Simulation summary

Formula  Space group  System  Method  Remark  Result
single Cu adatom at a square-microfacet (A-type) step on the Rh(111) surface  -  -  PBEsol  -  energy at the step's foot relative to the terrace -0.875 eV
the gas-phase dissociative ionization e⁻ + NiOBr → NiO⁺ + Br + 2 e⁻  -  -  B2GP-PLYP-D3(BJ)//ωB97X-D3(BJ)  not checked against measurements  thermochemical threshold energy at 0 K 11.58 eV
HfZrO4  Pc, #7  F(O), polar orthorhombic phase, Hf and Zr in alternate (001) planes, charge 0, spin 1/2, on the O site with 1 Hf and 2 Zr at a mean 2.11 Å, about C1 symmetry, nucleus: Zr with 6 O at 2.11 to 2.39 Å and 1 F at 2.20 Å, with the most spin  r²SCAN on HSE06 geometries  -  net spin on the atom (in its Voronoi cell) 0.417 electrons
2-dimethylaminoethanol adsorbed on bare Cu(111)  -  molecular adsorption, coverage 1.14 nm⁻²  rev-vdW-DF2  the same calculation in r2SCAN+rVV10 missed its lab check  adsorption energy (negative if bound) -0.77 eV
H interstitial defect in a low-density amorphous InGaZnO4 network (5.24 g cm⁻³)  -  Fermi level at the conduction band edge, relative to ½H2  r2SCAN  a learned potential made the glass; not checked against measurements; some of its traps are shallow in r2SCAN, and may ionise in a larger cell  standard deviation over sites of the formation energy (charge -1) 0.39 eV
gaseous Mn(MeCp)  -  name: (methylcyclopentadienyl)manganese  binary-encounter-Bethe (BEB) theory on Hartree-Fock orbitals with an ωB97M-V threshold  not checked against measurements; Hartree-Fock's electronic state may differ from DFT's  electron-impact ionization rate coefficient (Maxwellian electrons, kT = 2 eV) 1.6e-15 m³/s; electron-impact ionization rate coefficient (Maxwellian electrons, kT = 3 eV) 7.8e-15 m³/s; electron-impact ionization rate coefficient (Maxwellian electrons, kT = 5 eV) 3.4e-14 m³/s; electron-impact ionization rate coefficient (Maxwellian electrons, kT = 10 eV) 1.4e-13 m³/s
a-In–Ga–Zn–O with cation ratio In:Ga:Zn = 4:2:3  -  O atom (bonded to 3 In and 1 Zn at 1.95 to 2.34 Å), quenched, defect-free, sample ID 3  r²SCAN with semicore states  such values missed their lab check; a learned potential made the glass  quadrupole coupling C_Q of ¹⁷O 2.75 MHz
SiOCH, modeled as methylated amorphous SiO2 with 2.8 Si-CH3 and 1.4 OH per nm²  -  reaction O-H* + TiCl4 → O-TiCl3* + HCl, 10 Pa gas pressure, 1.45 nm² cell  transition-state theory on r²SCAN+rVV10  not checked against measurements; one patch of a glass that a learned potential made; the slab may have a lower form  Arrhenius activation energy of desorption of the gaseous product (250 °C) 0.22 eV; log10 of the prefactor of desorption of the gaseous product in s⁻¹ (250 °C) 14.3; log10 of the rate constant of desorption of the gaseous product in s⁻¹ (250 °C) 12.2
electron-attachment-induced cleavage of vapor-phase CClI into neutral CI and the atomic chlorine anion  -  -  CCSD(T)//ωB97X-D3(BJ)  not checked against measurements  thermochemical threshold energy at 0 K -0.20 eV
elementary step CH3OH* → CH3* + OH* on θ-CuAl2(001) with Al termination  -  -  harmonic transition-state theory on optB88-vdW//rev-vdW-DF2  the same calculation in rev-vdW-DF2 missed its lab check on barriers  log10 of the forward rate constant in s⁻¹ (200 °C) 4.5; log10 of the forward rate constant in s⁻¹ (300 °C) 6.3; log10 of the forward rate constant in s⁻¹ (400 °C) 7.6; log10 of the backward rate constant in s⁻¹ (300 °C, per site at unit coverages) -10.5; log10 of the reaction probability per collision from the gas (300 °C) -3.1
clean (110)-oriented RuAl surface  -  C atom (in C4H4S; bonded to H and 2 C, and to Al and Ru of the surface) of reacted thiophene (rearranged), surface concentration Γ = 1.00 nm⁻²  RPBE ΔSCF on r²SCAN+rVV10 geometries  not checked against measurements; other products may be lower  core-level C 1s binding-energy shift (relative to C bonded to H and 2 C in gaseous thiophene, after adding the adsorbate-free surface's work function) -1.23 eV
porous organosilicate glass (SiCOH) with two methyl groups to three Si (modelled as Si27C18O45H54)  -  reaction Si-O + HBr → Si-Br + H-O of one molecule with one Si-O bond, at one 1.62 Å bond picked as typical, with the attacked Si bonded to 4 O, and the leaving O to 2 Si at an angle of 141° to the bond  rev-vdW-DF2 on r²SCAN+rVV10 geometries  barely checked against measurements; the glass is a bond-switching model; probably about 0.2 eV too low, to judge by coupled cluster on molecules  transition-state energy (relative to the free gas and the empty glass) 1.11 eV; activation barrier (from the molecule's lowest state beside the bond) 1.43 eV
gaseous SeHPh  -  name: hydrido(phenyl)selenium  ωB97M-V//ωB97X-D3(BJ)  -  Se 4p share of the orbital emptied by vertical ionization 57 %; C 2p share of the orbital emptied by vertical ionization 42 %; root-mean-square radius of the orbital emptied by vertical ionization 2.3 Å
the gas-phase dissociative electron attachment e⁻ + SnCl3(NH2) → SnCl3⁻ + NH2  -  -  r²SCAN-D4//ωB97X-D3(BJ)  not checked against measurements  thermochemical threshold energy at 0 K -1.21 eV
gaseous AlMeBr  -  name: bromo(methyl)aluminium  CCSD(T)//ωB97X-D3(BJ)  -  adiabatic ionization energy 6.85 eV
a single Cl adatom on bare TiN(100)  -  -  r²SCAN+rVV10  not checked against measurements; the program warned about an electronic state  adsorption energy from the free atom (negative if bound) -4.177 eV